DFT results

HfPdCuIn in F-43m, No. 216 was studied in WC, where its atomic volume equals 16.6 Å3/atom. Within DFT-HSE06, TiMo7 in Cmmm, No. 65 is found to have a theoretical band gap of 0.00 eV. LiAlSe2 in I-42d, No. 122 was studied in DFT (LDA), where its formation energy equals -1.08 eV/atom. Within DFT-PBEsol, Na2GeN2 in I4/mmm, No. 139 (-0.75% isotropic strain within the (100) plane) is found to have a theoretical band gap of 0.40 eV. Ru2CoCu in R-3m, No. 166 was studied in DFT-PBEsol, where its theoretical band gap equals 0.00 eV. Hf3Ru in Immm, No. 71 was studied in optPBE-vdW, where its formation energy equals -0.35 eV/atom. Tl3VSeS3 in R3m, No. 160 was studied in DFT-HSE06, where its orientationally averaged effective hole mass (harmonic average) equals 0.897 m0 and its excess enthalpy over a mechanical mixture of I-43m Tl3VS4 and I-43m Tl3VSe4 equals -1.824 meV per atom. Within r2SCAN+D3(BJ), TeSe3O8 in Ama2, No. 40 (ε_[010] = -2%, uniaxial) is found to have an a of 5.137 angstrom, a b lattice parameter of 11.64 angstrom, a unit-cell edge length c of 11.94 angstrom, a density ρ of 4.580 g/cm3, an average distance from each atom to its closest neighbor of 1.718 angstrom and a minimum first-shell coordination distance d_min of Se of 1.637 angstrom. Within PET-OMAD-S (machine-learned potential), V4GaC2As in P-6m2 is found to have a bulk modulus K of 181 GPa. ordered AlP0.5Sb0.5 in P3m1, No. 156 (ε_[11-20] = -1.5%, uniaxial) was studied in DFT-r2SCAN, where its mean lateral strain ε_lat equals 0.341 %. Within HISS, D019 Fe3Ga in P63/mmc is found to have a N(E) within ~0.2 eV of EF of 0.390 states/eV per atom, a near-EF spin polarization of -30.24 % and a max. atomic spin moment ms of 3.131 μ_B. As measured, Fe3Ga (Fm-3m) has an ordered moment of 1.5 μB (for Fe, 298 K, site A). InAl2N3 in I-4m2, No. 119 (external pressure of 20 GPa) was studied in GLLB-SC, where its theoretical band gap equals 3.66 eV. Within DFT-HSE06, CaAlYZn in P4mm, No. 99 (remark: doubtful: it includes the strain energy of another functional's geometry) is found to have a formation energy of -0.32 eV/atom. TaNb2P3 in I4_1md, No. 109 was studied in DFT-r2SCAN, where its lowest optical-branch frequency at the BZ center (negative for an imaginary mode) equals 63.74 1/cm. Within DFT-HSE06, CaO2 in Cmcm, No. 63 is found to have an atomic volume of 14.2 Å3/atom. Within PET-OMAD-S (machine-learned potential), ordered In0.2Ga0.2Al0.6N in R3m, No. 160 (-1.5% isotropic strain within the (0001) plane) is found to have a strain energy per atom of 6.548 meV per atom and a mean in-plane stress σ∥ (positive = tensile) of -6.196 GPa. Mg2CdZnS4 in P-42m was studied in DFT (LDA), where its bulk modulus K equals 68 GPa. Within DFT-PBEsol, cubic TiAl3 (ε_[110] = +0.5%, uniaxial) is found to have a theoretical band gap of 0.00 eV. In the lab, unstrained TiAl3 (phase not stated) shows a band gap of 0 eV (metallic, no gap). In4BiSb3 in I4mm, No. 107 (external pressure of 0.5 GPa) was studied in r2SCAN-L, where its N(E) within ~0.2 eV of EF equals 0.315 states/eV per atom. Within HSEsol, Ti3Pt2Si in P4/mmm, No. 123 is found to have a second-order elastic constant C33 of 359.2 GPa, a second-order elastic constant C44 of 105.1 GPa, a Poisson's ratio (Voigt–Reuss–Hill average) of 0.321, a polycrystalline longitudinal sound velocity of 5.446 km/s, a polycrystalline transverse sound velocity of 2.799 km/s and a Debye temperature from elastic wave velocities of 382.9 K. Ni5AuSn6 in R-3, No. 148 (external pressure of 8 GPa) was studied in DFT-r2SCAN, where its change in cell volume equals -5.632 %. BaZnO2 in Cmcm, No. 63 (+2% isotropic strain within the (010) plane) was studied in DFT-r2SCAN, where its a equals 3.549 angstrom, its b lattice parameter equals 11.82 angstrom, its unit-cell edge length c equals 6.073 angstrom, its density ρ equals 6.119 g/cm3, its average distance from each atom to its closest neighbor equals 2.189 angstrom and its minimum first-shell coordination distance d_min of O equals 1.979 angstrom. Within mTASK, FeCo3Pd2 in P2/m, No. 10 is found to have a magnetic moment per atom of 1.64 Bohr magnetons per atom. ordered In0.5Ga0.5S0.75Se0.25 in P3m1, No. 156 (external pressure of 1.5 GPa) was studied in DFT (LDA), where its atomic volume equals 22.7 Å3/atom. Within DFT-HSE06, Zr4CB3 in P2/m, No. 10 is found to have an atomic volume of 14.1 Å3/atom. ordered Sn0.5Ge0.5S2 in I-4, No. 82 was studied in DFT-HSE06, where its lowest optical-branch frequency at the BZ center (negative for an imaginary mode) equals 83.74 1/cm. Zr5Zn in P4/mmm, No. 123 was studied in DFT-r2SCAN (remark: without LO-TO splitting), where its maximum zone-center phonon frequency (no LO-TO splitting) equals 188 1/cm. MgYPdAg in F-43m was studied in DFT-PBEsol, where its bulk modulus K equals 86 GPa. Within DFT-PBEsol, ZrTaRu2 in P4/mmm, No. 123 is found to have a lowest optical-branch frequency at the BZ center (negative for an imaginary mode) of 103.2 1/cm. Within DFT-r2SCAN, NaSrZnBi in F-43m is found to have a theoretical band gap of 0.45 eV. Within DFT-HSE06, NaLiSrSiO4 in I-4, No. 82 is found to have a highest Γ-point phonon frequency of the simulation cell of 882.4 1/cm, an excess enthalpy over a mechanical mixture of I-42m Li2SrSiO4 and I-42m Na2SrSiO4 of -12.89 meV per atom and an orientationally averaged effective hole mass (harmonic average) of 6.512 m0. Sr2CuAgP2 in P-6m2, No. 187 was studied in DFT-HSE06, where its theoretical Eg (direct) equals 1.070 eV and its orientationally averaged effective hole mass (harmonic average) equals 0.153 m0.